Simulation summary

the yttrium bismuth vanadium oxide YBiV2O8 (I-4m2, no. 119) was studied in r²SCAN shifted to the HSE06 gap + spin-orbit coupling, where its refractive index at long wavelengths equals 2.19, its electronic permittivity equals 4.78, its refractive index at 589 nm equals 2.27, its birefringence at long wavelengths equals 0.203, its birefringence at 589 nm equals 0.229 and its Abbe number equals 20.
Experiment gives Gd2Mo3O12 (phase not stated) a refractive index of 1.8545 (at 532.1 nm, least principal value). Gd2Mo3O12 (P-421m) was studied in r²SCAN shifted to the HSE06 gap, where its refractive index at long wavelengths equals 1.91, its electronic permittivity equals 3.66, its refractive index at 589 nm equals 1.96, its birefringence at long wavelengths equals 0.029, its birefringence at 589 nm equals 0.032 and its Abbe number equals 29.